phonons alone in r²SCAN, at 300 K predicts that hexagonal ThMgCd4 (space group P6/mmm) has an electron MFP at 300 K from r²SCAN of 7.3 nm.

phonons alone in r²SCAN, at 300 K predicts that orthorhombic Y4Se3 (space group Cmmm) has an electron MFP at 300 K from r²SCAN of 3.9 nm.

phonons alone in r²SCAN, at 300 K predicts that Nd5Mg2 (space group C2/c) has an electron MFP at 300 K from r²SCAN of 0.8 nm.

phonons alone in r²SCAN, at 300 K gives tetragonal ZrIn (space group P4/mmm) an electron MFP at 300 K from r²SCAN of 8.8 nm.

phonons alone in r²SCAN, at 300 K predicts that kotulskite (PdTe) (space group P63/mmc) has an electron MFP at 300 K from r²SCAN of 4.4 nm.

phonons alone in r²SCAN, at 300 K gives orthorhombic Sm2Pd3Si5 (space group Ibam) an electron MFP at 300 K from r²SCAN of 9.4 nm.

phonons alone in r²SCAN, at 300 K predicts that orthorhombic Y2Co2NiB6 (space group Cmmm) has an electron MFP at 300 K from r²SCAN of 7.5 nm.

phonons alone in r²SCAN, at 300 K gives orthorhombic Ti4Ni2As3 (space group Amm2) an electron MFP at 300 K from r²SCAN of 3.0 nm.

phonons alone in r²SCAN, at 300 K gives rhombohedral Ta2Mo2C3 (space group R-3m) an electron MFP at 300 K from r²SCAN of 5.4 nm.

phonons alone in r²SCAN, at 300 K gives Sr2Pd4In3 (space group Cmce) an electron MFP at 300 K from r²SCAN of 6.5 nm.

phonons alone in r²SCAN, at 300 K gives rhombohedral CaTaN2 (space group R-3m) an electron MFP at 300 K from r²SCAN of 1.9 nm.

phonons alone in r²SCAN, at 300 K predicts that BaCu2Al3 (space group Cmcm) has an electron MFP at 300 K from r²SCAN of 15.5 nm.

phonons alone in r²SCAN, at 300 K gives orthorhombic Zr2NbC3 (space group Pnma) an electron MFP at 300 K from r²SCAN of 5.0 nm.

phonons alone in r²SCAN, at 300 K predicts that orthorhombic BaZn (space group Pnma) has an electron MFP at 300 K from r²SCAN of 2.2 nm.

phonons alone in r²SCAN, at 300 K predicts that triclinic Ag3ZnIn (space group P-1) has an electron MFP at 300 K from r²SCAN of 15.6 nm.

phonons alone in r²SCAN, at 300 K predicts that monoclinic Sc5HfN4 (space group C2/m) has an electron MFP at 300 K from r²SCAN of 8.0 nm.